Simulation summary

## Mn2Co3Tl (space group Cmmm)
HSE06 results
remark: doubtful: it relaxed to a cell whose proportions differ from the given one's by over 8%
volume per atom: 15.3 Å³ per atom

## HgCdSeTe (space group I212121, #24)
PET-OMAD-S (machine-learned potential) results
remark: without LO-TO splitting
maximum zone-center phonon frequency (no LO-TO splitting): 174 cm^-1

## NiAgCu2 (space group I-4m2, #119)
PBEsol results
remark: without LO-TO splitting
maximum zone-center phonon frequency (no LO-TO splitting): 249 cm^-1

## Li3LuAs2 (space group P-3m1, #164)
vdW-DF2 results
directionally averaged hole effective mass (harmonic mean): 0.266 m0

## YCo2NiB (space group P4/mmm, #123)
HISS results
remark: doubtful: a missing or small moment may come from starting with too little spin, or none
volume per atom: 11.9 Å³ per atom

## Ca3Mn2O5 (space group Immm, #71)
r2SCAN results
volume per atom: 12.4 Å³ per atom

## Ba2BiSb2 (space group Immm, #71)
HSE06 results
average DOS within approximately ±0.2 eV of the Fermi level: 0.352 states/eV per atom

## Na2CdSiSe4 (space group I-4, #82)
rev-vdW-DF2 results
directionally averaged hole effective mass (harmonic mean): 1.113 m0

## TaAl (space group P4/nmm, #129)
OFR2 results
volume per atom: 17.0 Å³ per atom

## VOCl2Br (space group C2/m, #12)
HSE06+D3(BJ) results
formation energy from the elements: -1.37 eV/atom

## Cd3Zn3Te5Se (space group Cm, #8), with the lattice vectors of Pb3Zn3Te5Se
LDA results
calculated lowest direct band-gap energy E_dir: 0.437 eV

## La2YGa (space group P4/mmm, #123)
PBEsol results
elastic stiffness coefficient c33: 84.88 GPa
elastic stiffness coefficient c44: 36.89 GPa
isotropically averaged Drude plasma energy: 4.001 eV
intraband plasma energy for polarisation parallel to the basal plane: 4.032 eV
ħω_p,c: 3.940 eV
⟨ρλ⟩ (orientational average): 12.45 10⁻¹⁶ Ω m²

## NaAgCl6 (space group R-3, #148)
PBEsol results
average electron effective mass: 2.60 m0

## NbReMo2Se8 (space group Pmm2), +3% biaxial strain in the (010) plane
r2SCAN+rVV10 results
largest Nb–ligand distance in the first coordination shell: 2.596 Å
out-of-plane strain normal to (010): -0.754 %

## Sn2OFBr (space group Cmme, #67)
rVV10 results
directionally averaged hole effective mass (harmonic mean): 1.577 m0

## Sr2CdSb2 (space group Cmc21, #36), with the lattice vectors of Sr2MgSb2
r2SCAN+rVV10 results
calculated lowest direct band-gap energy E_dir: 1.018 eV